DFT results

r2SCAN gives an In atom (bonded to 5 O and 1 H; to 6 O without the defect; 2.06 Å from the defect) at interstitial H (charge -1; as H on metal; nearest metals Ga at 1.6 Å, In at 2.1 Å, In at 2.7 Å, Zn at 3.3 Å and In at 3.4 Å) in amorphous InGaZnO4 (remark: such values missed their lab check, which had only other elements; a learned potential made the glass; usually not the lowest form at this charge) a C_Q (e²qQ/h) of ¹¹⁵In of -158 MHz and an EFG asymmetry parameter η of 0.19.